With r2SCAN+rVV10, we obtain for hydroxylated monoclinic ZrO2(001), with 7.5 bridging OH per nm², after adsorbing 1.9 HCl per nm² (1.07 nm² cell) (remark: from a provisional projection) a mean Cl-Zr ICOHP for added chlorine bonded to 1 Zr of -3.27 eV and a mean Cl-Zr bond order (ICOBI) for added Cl bonded to 1 Zr of 0.54.